Crystal  System  Functional  Remark  ΔE‡ relative to the adsorbed reactants [eV]  ΔE‡ relative to separated reactants [eV]  Overall ΔE‡ including the desorption step (greatest rise from any state to any that follows it) [eV]
α-cristobalite SiO2(101) with 4.9 single silanols per nm²  reaction Ge-O-H* + ZnEt2 → Ge-O-ZnEt* + C2H6 (next cycle's ligand exchange; following O-H* + GeCl4 → O-GeCl3* + HCl and then O-GeCl3* + H2O → O-GeCl2(OH)* + HCl and then O-GeCl2(OH)* + H2O → O-GeCl(OH)2* + HCl and then O-GeCl(OH)2* + H2O → O-Ge(OH)3* + HCl; the grafted Ge is bonded to one O of the surface), 1.63 nm² cell  rev-vdW-DF2//r²SCAN+rVV10  r2SCAN+rVV10 missed its lab check on barriers  0.86  0.24  0.86